| compound | space group | system | theory | result |
|---|---|---|---|---|
| trigonal YLaAl$_{2}$O$_{6}$ | P$\bar{3}$m1 | - | DFT-PBE | E$_{f}$ -3.16 eV atom⁻¹ |
| orthorhombic TiMo$_{2}$WTe$_{8}$ | Pmm2 | (010) plane strained biaxially by -1.5% | rev-vdW-DF2 | average volume per atom 25.1 Å3/atom |